Simulation summary

r²SCAN gives ScZrCoRu in F-43m a plasma frequency of 4.21 eV, a rms Fermi velocity of 6.05 ×10⁵ m/s and a resistivity times mean free path of 17.1 ×10⁻¹⁶ Ω m².
r2SCAN+rVV10 predicts that monoclinic C12H10Co2O11S2 in C2/c has a nearest neighbours (H–O) of 0.97 Å, a nearest neighbours (H–C) of 1.08 Å, a nearest neighbours (C–O) of 1.26 Å, a nearest neighbours (C–C) of 1.38 Å, a nearest neighbours (C–S) of 1.71 Å and a nearest neighbours (Co–O) of 2.00 Å.
r²SCAN predicts that tetragonal BaSrScO4 in I4mm has a formation energy of -3.00 eV per atom.
r²SCAN gives Ba2Ag4Zn3Ga in P-4m2 a quadrupole coupling size (Ga) of 6.20 MHz and a highest NQR line (Ga) of 3.10 MHz.